Calculated properties

Calculations on Rh2Al5 [Ibam] with DFT (r2SCAN) yield a formation energy of -0.69 eV per atom.
Calculations on a (110)-oriented cubic AuGaMg surface [F-43m] with DFT (r2SCAN) yield a surface energy of 0.94 J/m².
With r2SCAN+U, we obtain for cubic Cu3O12Ta2Ti2 [Pn-3] a density of 6.77 g/cm³ and an energy above competing phases of 6 meV/atom.
With r2SCANh, we obtain for triclinic LiO21SV5Zn5 [P1] a calculated band gap of 3.59 eV.
With r2SCAN+U, we obtain for tetragonal Ba2CuIrO6 [I4/m] a magnetic moment of 0.00 μB per atom.
Calculations on wurtzite-derived orthorhombic zinc tin nitride [Pna21] with the study of doping limits (r2SCAN+rVV10, against HSE06's band edges) yield a p-type doping limit above the valence-band top of 0.90 eV and a n-type doping limit below the conduction-band bottom of -0.97 eV.
With DFT (PBEsol), we obtain for LaTi3VN5 [Pmmn] a formation energy of -1.64 eV per atom.
Calculations on monoclinic La11Ni8Sb11 [C2] with hybrid DFT (HSE06) yield a calculated band gap of 0.13 eV.
Calculations on cubic CdMg3S4 [P-43m] with r2SCANh yield a volume of 23.2 Å³ per atom.
Calculations on V2Ni2Pt [C2/m] with DFT (r2SCAN) yield a density of 10.94 g/cm³, a cohesive energy of 5.17 eV/atom and a states at Fermi level of 0.791 per eV per atom.
Calculations on Zr16O7N17 [P1] with DFT (r2SCAN) yield a bulk modulus of 215 GPa.
With DFT (r2SCAN), we obtain for a (112)-oriented tetragonal BaPtSb surface [I41md] a surface energy of 0.58 J/m².
With DFT (r2SCAN), we obtain for orthorhombic zinc sulfate [Pnma] an electronic permittivity by r2SCAN of 2.86.
With RPBE, we obtain for a (0001)-oriented rhombohedral HNpO surface [R-3m] an adsorption energy of H by RPBE of 0.29 eV.
Calculations on Dy3CdO2(BH4)2Br4F [P3] with DFT (r2SCAN) yield a volume of 15.1 Å³ per atom.
With r2SCAN+rVV10, we obtain for orthorhombic Hf4Nb4Sb4Si8Te4Tl [Cmmm] a formation energy of -0.61 eV per atom.
With hybrid DFT (HSE06), we obtain for orthorhombic AlF7Sn [Imma] a calculated least direct gap of 7.41 eV.
With hybrid DFT (HSE06), we obtain for triclinic As4Hg3I2O12 [P-1] a calculated band gap of 2.14 eV.
With r2SCAN+rVV10, we obtain for a (10-14)-oriented rhombohedral BaO2Sr surface [R-3m] an ionization energy of 3.54 eV.
With DFT (r2SCAN), we obtain for rhombohedral CuN12Sc7Zr4 [R-3m] a formation energy of -1.95 eV per atom.
Calculations on a (0001)-oriented trigonal Li2S2Sr surface [P-3m1] with band alignment in G0W0 (on r2SCAN's bands) yield an ionisation energy by G0W0 at the most stable face of 5.98 eV and an electron affinity by G0W0 at the most stable face of 0.74 eV.
Calculations on SrSi8As3 [C2/m] with DFT (r2SCAN) yield a bulk modulus of 59 GPa.
With r2SCAN+rVV10, we obtain for tetragonal Bi2KRbTi4W10 [P4mm] (spin polarization neglected) a formation energy of -0.10 eV per atom.
With DFT (r2SCAN), we obtain for MnHf4N5 [I4/m] a volume of 11.4 Å³ per atom.